{"compound": "aqueous-phase [Au(C2HO4)(H2O)]", "system": "linear, singlet, ligand bound by 1 carboxyl O, protonated at carboxyl O; ligand, in any protonation state: oxalate", "method": "B3LYP-D4/C-PCM with no outer waters", "oxygen–hydrogen bond length for the most positive hydrogen [Å]": 0.975, "zero-point energy (ZPE) [kJ/mol]": 165.0, "Au coordination number": 2}
{"compound": "aqueous-phase [Hf(C4H4O4)(OH)2(H2O)2]", "system": "octahedral, singlet, ligand bound by 2 carboxyl O; ligand, in any protonation state: succinate", "method": "B3LYP-D4/C-PCM with no outer waters", "oxygen–hydrogen bond length for the most positive hydrogen [Å]": 0.972, "zero-point energy (ZPE) [kJ/mol]": 405.5, "Hf coordination number": 6}
{"compound": "aqueous [WF2(OH)2(H2O)2]", "system": "distorted octahedral, triplet", "method": "B3LYP-D4/C-PCM with no outer waters", "oxygen–hydrogen bond length for the most positive hydrogen [Å]": 0.973, "zero-point energy (ZPE) [kJ/mol]": 210.6, "W coordination number": 6}
{"compound": "aqueous [AsO3(H3SiO4)]²⁻", "system": "tetrahedral, singlet, ligand bound by 1 O, protonated at O ×3; ligand, in any protonation state: silicate", "method": "B3LYP-D4/C-PCM with no outer waters", "oxygen–hydrogen bond length for the most positive hydrogen [Å]": 0.969, "zero-point energy (ZPE) [kJ/mol]": 149.0, "As coordination number": 4}
{"compound": "aqueous [Mg(C10H12N2O8)(H2O)]²⁻", "system": "distorted octahedral, singlet, ligand bound by 2 amine N and 3 carboxyl O; ligand, in any protonation state: ethylenediaminetetraacetate", "method": "B3LYP-D4/C-PCM with no outer waters", "oxygen–hydrogen bond length for the most positive hydrogen [Å]": 0.969, "zero-point energy (ZPE) [kJ/mol]": 689.6, "Mg coordination number": 6}
{"compound": "aqueous-phase [Sn(H3SiO4)(OH)(H2O)2]", "system": "seesaw, singlet, ligand bound by 1 O, protonated at O ×3; ligand, in any protonation state: silicate", "method": "B3LYP-D4/C-PCM with no outer waters", "oxygen–hydrogen bond length for the most positive hydrogen [Å]": 0.972, "zero-point energy (ZPE) [kJ/mol]": 285.2, "Sn coordination number": 4}
{"compound": "aqueous-phase [Pt(CH2N5)(OH)(H2O)2]", "system": "square planar, singlet, ligand bound by 1 ring N; ligand, in any protonation state: 5-aminotetrazolate", "method": "B3LYP-D4/C-PCM with no outer waters", "oxygen–hydrogen bond length for the most positive hydrogen [Å]": 0.974, "zero-point energy (ZPE) [kJ/mol]": 310.1, "Pt coordination number": 4}
{"compound": "[TaO(H2SiO4)(OH)3(H2O)]²⁻ in aqueous solution", "system": "distorted octahedral, singlet, ligand bound by 1 O, protonated at O ×2; ligand, in any protonation state: silicate", "method": "B3LYP-D4/C-PCM with no outer waters", "oxygen–hydrogen bond length for the most positive hydrogen [Å]": 0.968, "zero-point energy (ZPE) [kJ/mol]": 267.1, "Ta coordination number": 6}
{"compound": "aqueous [Ti(C6H5O3)(OH)(H2O)3]²⁺", "system": "distorted octahedral, singlet, ligand bound by 1 carbonyl O and 1 phenolic O; ligand, in any protonation state: maltolate", "method": "B3LYP-D4/C-PCM with no outer waters", "oxygen–hydrogen bond length for the most positive hydrogen [Å]": 0.973, "zero-point energy (ZPE) [kJ/mol]": 498.3, "Ti coordination number": 6}
{"compound": "[Mo(C6H4O2)(H2O)4]+ in aqueous media", "system": "octahedral, quartet, ligand bound by 2 phenolic O; ligand, in any protonation state: catecholate", "method": "B3LYP-D4/C-PCM with no outer waters", "remark": "a structure keeps a stray imaginary mode", "oxygen–hydrogen bond length for the most positive hydrogen [Å]": 0.973, "zero-point energy (ZPE) [kJ/mol]": 487.5, "Mo coordination number": 6}
{"compound": "[TiO(C2H3NO2)(OH)2]²⁻ in aqueous solution", "system": "distorted square pyramidal, singlet, ligand bound by 1 O on N and 1 carbonyl O; ligand, in any protonation state: acetohydroxamate", "method": "B3LYP-D4/C-PCM with no outer waters", "oxygen–hydrogen bond length for the most positive hydrogen [Å]": 0.967, "zero-point energy (ZPE) [kJ/mol]": 217.3, "Ti coordination number": 5}
{"compound": "[La(C2HO4)(H2O)7]²⁺ in aqueous solution", "system": "capped square antiprismatic, singlet, ligand bound by 2 carboxyl O, protonated at carboxyl O; ligand, in any protonation state: oxalate", "method": "B3LYP-D4/C-PCM with no outer waters", "oxygen–hydrogen bond length for the most positive hydrogen [Å]": 0.983, "zero-point energy (ZPE) [kJ/mol]": 531.2, "La coordination number": 9}